compound  symmetry  functional  remark  computed band gap [eV]  expt.
junitoite (CaZn2Si2O7·H2O)  -  GW (G0W0 from r²SCAN)  -  6.78  -
ordered TlIn0.5Al0.5Se2  #5  HSE  -  2.39  -
Ba2ZrRuO6 (barium zirconium ruthenium oxide)  #225  HSE  -  0.88  -
Zn2GeF6  #162  r²SCAN  -  3.86  -
As2Te  #164  HSE  -  0.00  -
HfNb3(PO4)6  #146  HSE  -  0.90  -
Er3Cu3Sb4  I-43d  HSE  4f levels left out  0.66  -
MnCr2WO8  Cmmm  HSE  -  1.69  -
Cs4BaPu3O12 (cesium barium plutonium oxide)  #148  r²SCAN+U  -  1.38  -
Sr2(CO3)2Cl  #12  HSE  -  0.00  -
Na3MnSc3Se8 (sodium manganese scandium selenide)  #166  r²SCAN  -  0.23  -
PdPt3Sb2 (palladium platinum antimonide)  #12  HSE  -  0.00  -
Li3Cr4O8 (lithium chromium oxide)  #166  HSE  -  2.01  -
dibarium germanate (Ba2GeO4)  #62  HSE  -  4.55  -
Li-Mg-Ga compound Li4MgGa  #191  r²SCAN  -  0.00  -
YBiCu2O2S2  #99  r²SCAN  -  1.10  -
CsK2LiH4  Cmcm  HSE  -  4.39  -
TcO3Cl  P21/c  HSE  -  4.36  -
Sr3Ir2Sb3 (strontium iridium antimonide)  #63  r²SCAN+rVV10  -  0.00  -
rock-salt CsBr  Fm-3m  HSE  -  5.57  CsBr (Pm-3m): band gap 7.3 eV
YAsSe  #139  r²SCAN  -  0.00  -
sodium tetratitanate (Na2Ti4O9)  #12  HSE  -  4.79  -
BiBrCl4  C2/c  HSE  -  3.54  -
SmPdP (samarium palladium phosphide)  #194  HSE  4f levels left out  0.00  -